First-principles data

- FeOCl-type zirconium nitride iodide: r2SCAN+rVV10 atomic volume 24.3 Å3/atom
- V4Al5 (C2/m), (20-1) surface: r²SCAN E$_{vac}$ − E$_F$ 4.48 eV
- BaSr3Zr4O12 (Pm): r²SCAN electronic dielectric permittivity ε$_{el}$ (r2SCAN meta-GGA) 4.31
- (230)-oriented Li$_2$HgSiSe$_4$ surface (Pmn2$_1$, orthorhombic): r2SCAN+rVV10 surface energy 0.35 J/m²
- (001)-oriented La$_4$NiIr$_3$ surface (Pmm2, orthorhombic): RPA, on RPBE's structures CO adsorption energy E$_{ads}$ calculated within the random-phase approximation (RPA) -1.80 eV
- NaSbSe2 (R-3m): an optimally tuned hybrid with spin-orbit coupling calculated E$_{gap}$ 1.13 eV [experiment: NaSbSe2 (Fm-3m): band gap 1.3 eV (298 K, approximate)]
- (310)-oriented AgAl$_2$ surface (I4/mcm, tetragonal): r²SCAN E$_{vac}$ − E$_F$ 4.18 eV
- TlSe-type InGaSe$_2$: r2SCAN+rVV10 atomic volume 25.3 Å3/atom
- Hf$_3$Al$_4$C$_6$ (R$\bar{3}$m, rhombohedral): r²SCAN atomic volume 11.9 Å3/atom
- Sc$_2$Se$_5$O$_{13}$ (P$\bar{1}$, triclinic): r2SCAN+rVV10 calculated E$_{gap}$ 3.55 eV
- Hf2Zr2N3 (C2/m): r2SCAN+rVV10 shear modulus G 120 GPa, elastic modulus (E) 306 GPa
- Cu2HgSiTeS3 (Cm): r2SCAN+rVV10 D$_{calc}$ 5.74 g/cm³, energy relative to the most stable decomposition products 85 meV per atom, crystal binding energy relative to isolated atoms 3.57 eV per atom
- (01$\bar{1}$5)-oriented Hg$_2$In$_2$Te surface (R$\bar{3}$m, rhombohedral): r2SCAN+rVV10 E$_{vac}$ − E$_F$ 4.10 eV
- CuNb4Te2Se6 (C2/m): r²SCAN shear modulus G 19 GPa, elastic modulus (E) 49 GPa
- SrNiSi3 (I4mm): r²SCAN atomic volume 17.0 Å3/atom
- Pb$_2$Y$_2$O$_7$ (Fd$\bar{3}$m, cubic): HSE calculated minimum direct energy gap 2.35 eV, calculated energy gap including spin-orbit interaction 2.30 eV
- (010)-oriented In$_5$Sn$_2$Bi$_5$ surface (C2/m, monoclinic): RPBE surface energy 0.16 J/m²
- Li32Ta31SiO64 (Cm): HSE calculated E$_{gap}$ 1.02 eV
- TiSn$_2$O$_4$ (P4$_2$/mbc, tetragonal): the study of doping limits (r2SCAN, against HSE06's band edges) n-type Fermi-level pinning position below the conduction band edge 0.30 eV
- SrCa$_3$Si$_4$ (Pmm2, orthorhombic): r²SCAN atomic volume 24.7 Å3/atom
- TiNi6Ge (Fm-3m): r²SCAN atomic volume 11.2 Å3/atom
- Ta4Ni2C (Fd-3m), (111) surface: r²SCAN (remark: on the TaNi side of (111), with the saddle 0.77 eV below the gas) NH$_3$ dissociation barrier starting from the gas-phase molecule at the r2SCAN level 0.00 eV
- BiSc$_3$S$_6$ (P2$_1$/m, monoclinic): r2SCAN+rVV10, without spin-orbit coupling, over all directions m$_e$* 1.16 m_e
- Sr$_6$Nb$_7$O$_{21}$ (R$\bar{3}$, rhombohedral): r²SCAN atomic volume 13.3 Å3/atom
- (001)-oriented Ca$_2$NbO$_4$ surface (Pbca, orthorhombic): r2SCAN+rVV10 E$_{vac}$ − E$_F$ 2.38 eV
- Pb$_4$TiO$_{10}$ (P$\bar{1}$, triclinic): HSE calculated E$_{gap}$ 1.46 eV
- Pt(CH$_5$N)$_2$(C$_5$H$_6$ON$_3$)$_2$·4H$_2$O (P$\bar{1}$, triclinic): HSE calculated E$_{gap}$ 3.61 eV
- SbAsTeSe$_2$ (R3m, rhombohedral): HSE calculated E$_{gap}$ 0.25 eV
- NbXe$_8$I$_7$F$_{56}$ (I4, tetragonal): r2SCAN+rVV10 atomic volume 16.8 Å3/atom
- Pb2MgO5 (Cmcm), Ga on Pb's site: the study of a defect (r2SCAN, against HSE06's band edges) formation energy of the defect with the Fermi level at mid-gap, under growth conditions that favour it 1.29 eV, ΔH$_f$ of the defect at E$_F$ = E$_{VBM}$ + E$_g$/2 on its energetically preferred site, in its most favorable growth limit 1.29 eV
- h-yttrium indate: derived from HSE06, and from the study of self-trapping (r2SCAN+rVV10, with the carrier's self-interaction removed), with any spin-orbit correction calculated band gap (including any spin-orbit correction) minus the self-trapped hole level depth 2.36 eV
- LaRuIn$_5$ (P4/mmm, tetragonal): r²SCAN atomic volume 24.3 Å3/atom